When the Hf_V defect in cryolite-type Na3VF6 (sublattice concentration 1/4) is calculated with SOGGA, the total spin magnetic moment of the cell is 7 μB and the maximum spin magnetic moment on a single atom is 2.155 μB. We ran DFT (r2SCAN) on Ti3Ru4Al in Pmmm and found that its a-axis lattice constant is 3.057 Å, its b-axis length is 4.290 Å and its unit-cell parameter c is 8.613 Å. We ran hybrid DFT (HSE06) on the (010) surface plane of CsAsH in #12 (14.1 Å thick) and found that its γ_surf is 0.35 J/m². When ScRhAs in P-62m is calculated with MACE-MPA-0 (machine-learned potential), the volume per atom is 16.6 A^3/atom. We ran HISS on the (100) surface plane of Y3Pd2 in #127 (7.7 Å thick) and found that its E_vac − EF is 3.14 eV. When CdAl4Sb2As2Se in Pm is calculated with hybrid DFT (HSE06), the me* is 0.16 mₑ. We ran rVV10 on a sheet of Hf2VS4Se2 in #12 (1-layer slab) and found that its cleavage energy is 0.41 J/m². We ran AM05 on the (110) surface plane of Mg4ScZn5 in #123 (6.9 Å thick) and found that its theoretical Eg is 0.00 eV. When In4GaN5 in #44 is calculated with PET-OMAD-S+D3(BJ) (machine-learned potential), the lowest zone-center optical phonon frequency (negative if imaginary) is 74.33 cm-1. When SnZn3S4 in #215 is calculated with rev-vdW-DF2, the formation energy is -0.64 eV/atom. When the (100) surface plane of SrIr2Si2 in #129 (6.2 Å thick) is calculated with DFT (PBEsol), the E_vac − EF is 3.83 eV. When the (001) surface plane of K2IrBr6 in #12 (17.8 Å thick) is calculated with TM, the E_vac − EF is 5.78 eV. We ran r2SCAN+SOC on CaRhAsF in #129 and found that its average DOS within approximately ±0.4 eV of the Fermi level is 0.449 states/eV per atom. When a neutral O vacancy (4-fold site) in MnPt3O6 in Cmmm (30-atom cell, from the pure elements) is calculated with DFT (PBEsol) (remark: not the ground state), the defect formation energy is 2.48 eV. When the (010) surface of BaCaZn in C2/m (6.7 Å film) is calculated with hybrid DFT (HSE06), the E_vac − EF is 2.43 eV. When the (10-10) surface plane of Sc4PdNi3 in #166 (3.9 Å thick) is calculated with DFT (PBEsol), the theoretical Eg is 0.00 eV.